First-principles data

Calculations on orthorhombic Tb3SbO7 [Cmcm] with r2SCAN yield a wavenumber of the most intense infrared band of 270 cm⁻¹, a maximum IR mode intensity of 1434 km/mol, a ΣI_IR of 8767 km/mol and a frequency of the highest polar LO mode of 757 cm⁻¹. Calculations on monoclinic ThCN [C2/m] with r2SCAN yield a wavenumber of the most intense infrared band of 384 cm⁻¹, a maximum IR mode intensity of 1032 km/mol, a ΣI_IR of 3783 km/mol and a frequency of the highest polar LO mode of 613 cm⁻¹. With r2SCAN+U and HSE06, we obtain for orthorhombic GdNi(SO4)(OH)3 [Pnma] a wavenumber of the most intense infrared band of 1089 cm⁻¹, a maximum IR mode intensity of 1024 km/mol, a ΣI_IR of 8654 km/mol and a frequency of the highest polar LO mode of 3637 cm⁻¹. With r2SCAN+rVV10 and r2SCAN, we obtain for monoclinic magnesium cadmium telluride (MgCd2Te3) [Cc] a wavenumber of the most intense infrared band of 248 cm⁻¹, a maximum IR mode intensity of 187 km/mol, a ΣI_IR of 995 km/mol and a frequency of the highest polar LO mode of 266 cm⁻¹. With r2SCAN and HSE06, we obtain for CuMg2V2O8 [P21/c] a wavenumber of the most intense infrared band of 652 cm⁻¹, a maximum IR mode intensity of 2016 km/mol, a ΣI_IR of 10447 km/mol and a frequency of the highest polar LO mode of 982 cm⁻¹. With r2SCAN, we obtain for monoclinic strontium neodymium tantalum oxide (Sr2NdTaO6) [P21/c] a wavenumber of the most intense infrared band of 256 cm⁻¹, a maximum IR mode intensity of 1549 km/mol, a ΣI_IR of 11344 km/mol and a frequency of the highest polar LO mode of 678 cm⁻¹. Calculations on NiRhTaO6 [P42nm] with r2SCAN+U and HSE06 yield a wavenumber of the most intense infrared band of 544 cm⁻¹, a maximum IR mode intensity of 4534 km/mol, a ΣI_IR of 18611 km/mol and a frequency of the highest polar LO mode of 819 cm⁻¹. With r2SCAN+rVV10 and r2SCAN, we obtain for monoclinic lead selenide (PbSe3) [P21/m] a wavenumber of the most intense infrared band of 82 cm⁻¹, a maximum IR mode intensity of 414 km/mol, a ΣI_IR of 867 km/mol and a frequency of the highest polar LO mode of 351 cm⁻¹. With r2SCAN, we obtain for K3LiP2O7 [C2221] a wavenumber of the most intense infrared band of 1097 cm⁻¹, a maximum IR mode intensity of 1034 km/mol, a ΣI_IR of 6238 km/mol and a frequency of the highest polar LO mode of 1181 cm⁻¹. Calculations on orthorhombic Zr2WO4(PO4)2 [Pbcn] with r2SCAN yield a wavenumber of the most intense infrared band of 1017 cm⁻¹, a maximum IR mode intensity of 3571 km/mol, a ΣI_IR of 21833 km/mol and a frequency of the highest polar LO mode of 1217 cm⁻¹. Calculations on tetragonal KAg2SbS4 [I-42m] with r2SCAN+rVV10 and r2SCAN yield a wavenumber of the most intense infrared band of 379 cm⁻¹, a maximum IR mode intensity of 462 km/mol, a ΣI_IR of 1543 km/mol and a frequency of the highest polar LO mode of 392 cm⁻¹. With r2SCAN, we obtain for orthorhombic potassium cadmium oxide (K2CdO2) [Pbcn] a wavenumber of the most intense infrared band of 321 cm⁻¹, a maximum IR mode intensity of 583 km/mol, a ΣI_IR of 1815 km/mol and a frequency of the highest polar LO mode of 478 cm⁻¹. With r2SCAN, we obtain for tetragonal strontium gallium oxide (Sr3Ga2O6) [I4/mmm] a wavenumber of the most intense infrared band of 301 cm⁻¹, a maximum IR mode intensity of 2306 km/mol, a ΣI_IR of 7100 km/mol and a frequency of the highest polar LO mode of 696 cm⁻¹. Calculations on hexagonal erbium beryllium chromium sulfide (Er3BeCrS7) [P63] with r2SCAN and PBEsol+U yield a wavenumber of the most intense infrared band of 509 cm⁻¹, a maximum IR mode intensity of 882 km/mol, a ΣI_IR of 5554 km/mol and a frequency of the highest polar LO mode of 554 cm⁻¹. With r2SCAN, we obtain for tetragonal magnesium zirconium nitride (MgZrN2) [I41/amd] a wavenumber of the most intense infrared band of 221 cm⁻¹, a maximum IR mode intensity of 3244 km/mol, a ΣI_IR of 8410 km/mol and a frequency of the highest polar LO mode of 717 cm⁻¹. Calculations on scheelite-type CaSeO4 with r2SCAN yield a wavenumber of the most intense infrared band of 849 cm⁻¹, a maximum IR mode intensity of 1161 km/mol, a ΣI_IR of 3086 km/mol and a frequency of the highest polar LO mode of 930 cm⁻¹. Calculations on monoclinic strontium manganese oxide (Sr7Mn4O15) [P21/c] with r2SCAN+U and HSE06 yield a wavenumber of the most intense infrared band of 380 cm⁻¹, a maximum IR mode intensity of 3621 km/mol, a ΣI_IR of 23058 km/mol and a frequency of the highest polar LO mode of 822 cm⁻¹. Calculations on Ca2NbVO6 [P-1] with r2SCAN+U and HSE06 yield a wavenumber of the most intense infrared band of 553 cm⁻¹, a maximum IR mode intensity of 1957 km/mol, a ΣI_IR of 14092 km/mol and a frequency of the highest polar LO mode of 799 cm⁻¹. Calculations on orthorhombic yttrium indium oxide (Y3InO6) [Cmc21] with r2SCAN yield a wavenumber of the most intense infrared band of 298 cm⁻¹, a maximum IR mode intensity of 1574 km/mol, a ΣI_IR of 7833 km/mol and a frequency of the highest polar LO mode of 659 cm⁻¹. With r2SCAN+rVV10 and r2SCAN, we obtain for vacancy-ordered double perovskite Cs2TeBr6 [Fm-3m] a wavenumber of the most intense infrared band of 190 cm⁻¹, a maximum IR mode intensity of 890 km/mol, a ΣI_IR of 998 km/mol and a frequency of the highest polar LO mode of 220 cm⁻¹. Calculations on trigonal potassium lutetium vanadium oxide (K3LuV2O8) [P-3m1] with r2SCAN yield a wavenumber of the most intense infrared band of 763 cm⁻¹, a maximum IR mode intensity of 6229 km/mol, a ΣI_IR of 10845 km/mol and a frequency of the highest polar LO mode of 1011 cm⁻¹. Calculations on cubic Cs2B12H12 [Fm-3] with r2SCAN yield a wavenumber of the most intense infrared band of 2553 cm⁻¹, a maximum IR mode intensity of 4236 km/mol, a ΣI_IR of 4902 km/mol and a frequency of the highest polar LO mode of 2570 cm⁻¹. Calculations on orthorhombic yttrium molybdenum oxide (Y2MoO5) [Pnma] with r2SCAN+U and HSE06 yield a wavenumber of the most intense infrared band of 360 cm⁻¹, a maximum IR mode intensity of 1937 km/mol, a ΣI_IR of 7143 km/mol and a frequency of the highest polar LO mode of 686 cm⁻¹. Calculations on MnSb3(PO4)6 [P1] with r2SCAN+U and HSE06 yield a wavenumber of the most intense infrared band of 1017 cm⁻¹, a maximum IR mode intensity of 3104 km/mol, a ΣI_IR of 30980 km/mol and a frequency of the highest polar LO mode of 1282 cm⁻¹. Calculations on rhombohedral Ba6N2Te3 [R-3c] with r2SCAN+rVV10 and r2SCAN yield a wavenumber of the most intense infrared band of 316 cm⁻¹, a maximum IR mode intensity of 3465 km/mol, a ΣI_IR of 7853 km/mol and a frequency of the highest polar LO mode of 389 cm⁻¹. With r2SCAN and HSE06, we obtain for Ba3NbF10 [Cmcm] a wavenumber of the most intense infrared band of 459 cm⁻¹, a maximum IR mode intensity of 578 km/mol, a ΣI_IR of 3646 km/mol and a frequency of the highest polar LO mode of 553 cm⁻¹. Calculations on monoclinic LiBa2B5O10 [P21/m] with r2SCAN yield a wavenumber of the most intense infrared band of 925 cm⁻¹, a maximum IR mode intensity of 1926 km/mol, a ΣI_IR of 14272 km/mol and a frequency of the highest polar LO mode of 1499 cm⁻¹. Calculations on orthorhombic aluminum tin oxide (Al4SnO7) [Pmn21] with r2SCAN yield a wavenumber of the most intense infrared band of 714 cm⁻¹, a maximum IR mode intensity of 1458 km/mol, a ΣI_IR of 8245 km/mol and a frequency of the highest polar LO mode of 1013 cm⁻¹. Calculations on Zn2(AsO4)(OH) [P-1] with r2SCAN yield a wavenumber of the most intense infrared band of 790 cm⁻¹, a maximum IR mode intensity of 631 km/mol, a ΣI_IR of 4586 km/mol and a frequency of the highest polar LO mode of 3602 cm⁻¹. Calculations on PbZrO4 [I41/a] with r2SCAN yield a wavenumber of the most intense infrared band of 394 cm⁻¹, a maximum IR mode intensity of 1701 km/mol, a ΣI_IR of 6310 km/mol and a frequency of the highest polar LO mode of 657 cm⁻¹. With r2SCAN+rVV10 and HSE06, we obtain for rhombohedral manganese platinum oxide (MnPt3O8) [R-3m] a wavenumber of the most intense infrared band of 493 cm⁻¹, a maximum IR mode intensity of 5094 km/mol, a ΣI_IR of 7792 km/mol and a frequency of the highest polar LO mode of 667 cm⁻¹. Calculations on orthorhombic CsOH [Pnma] with r2SCAN yield a wavenumber of the most intense infrared band of 3595 cm⁻¹, a maximum IR mode intensity of 182 km/mol, a ΣI_IR of 888 km/mol and a frequency of the highest polar LO mode of 3631 cm⁻¹.